DFT results

Crystal, Method, Remark, Barrier height for electrons going from the substrate to the film [eV]
TiO2(100) [P42/mnm] grown on cubic PbSe(100), r²SCAN+rVV10 with HSE06 band edges, this method missed its lab check, 0.13
orthorhombic Bi2S3(100) grown on monoclinic Cu2GeSe3(010), r²SCAN+rVV10 with HSE06 band edges, this method missed its lab check, 0.08
cubic PbS(100) grown on hexagonal Al5C3N(0001), r²SCAN+rVV10 with HSE06 band edges, this method missed its lab check, -1.77
cubic Bi2Sn2O7(110) grown on zinc-blende ZnTe(110), r²SCAN+rVV10 with HSE06 band edges, -, -0.56
benitoite-type BaTiSi3O9(0001) grown on rhombohedral Bi2Te2Se(0001), r²SCAN+rVV10 with HSE06 band edges, this method missed its lab check, 2.17
β-TeO3(10-11) grown on cubic PbS(100), r²SCAN+rVV10 with HSE06 band edges, this method missed its lab check, -0.33
monoclinic AlGa3N4(010) [wurtzite (11-20)] grown on rhombohedral Bi2GeTe4(0001), r²SCAN+rVV10 with HSE06 band edges, this method missed its lab check, 2.66
cubic SiGe(110) grown on tetragonal CuAlSe2(110), r²SCAN+rVV10 with dielectric-dependent hybrid r²SCAN band edges, not checked against measurements, -0.40
tetragonal Bi2O2Se(112) grown on tetragonal K2PdCl4(201), r²SCAN+rVV10 with HSE06 band edges, -, -0.46
Pnma PbCl2(101) on I-42d AgInSe2(110), r²SCAN+rVV10 with HSE06 band edges, this method missed its lab check, 0.87
I-43d Bi4Ge3O12(100) on Fm-3m Rb2TeCl6(100), r²SCAN+rVV10 with HSE06 band edges, this method missed its lab check, 0.08
tetragonal BiOF(001) grown on half-Heusler TaRuSb(110), r²SCAN+rVV10 with HSE06 band edges, this method missed its lab check, -0.86
hexagonal MoSe2(0001) grown on orthorhombic TlI(010), r²SCAN+rVV10 with HSE06 band edges, this method missed its lab check, -0.80
cubic PbSe(110) grown on rhombohedral RbErS2(10-14), r²SCAN+rVV10 with HSE06 band edges, 4f levels left out; this method missed its lab check, -1.67
cubic Sc2O3(110) grown on cubic CsPbF3(110), r²SCAN+rVV10 with HSE06 band edges, this method missed its lab check, 1.49
tetragonal Bi2O2Se(103) grown on rhombohedral Ba2BiSbO6(11-20), r²SCAN+rVV10 with HSE06 band edges, this method missed its lab check, -1.25
P63/mmc GaSe(0001) on Pm-3m CsPbF3(110), r²SCAN+rVV10 with HSE06 band edges, this method missed its lab check, -1.42
orthorhombic Li2PdO2(001) grown on cubic PbSe(111), r²SCAN+rVV10 with HSE06 band edges, this method missed its lab check, 1.64
cubic ZnAl2O4(100) grown on cubic MgS(100), r²SCAN+rVV10 with HSE06 band edges, this method missed its lab check, 0.16
aragonite-type LaBO3(101) grown on sillenite Bi12SiO20(100), r²SCAN+rVV10 with HSE06 band edges, -, 2.81
R-3m BaTiF6(10-10) on Pbcn BiVO4(010), r²SCAN+rVV10 with HSE06 band edges, this method missed its lab check, 0.56
cubic PbS(100) grown on hexagonal MoSe2(0001), r²SCAN+rVV10 with HSE06 band edges, this method missed its lab check, -0.17
trigonal CaMg2N2(0001) grown on cubic PbSe(100), r²SCAN+rVV10 with HSE06 band edges, this method missed its lab check, 2.64
cubic Si(111) grown on trigonal ZrS2(0001), r²SCAN+rVV10 with HSE06 band edges, this method missed its lab check, 0.17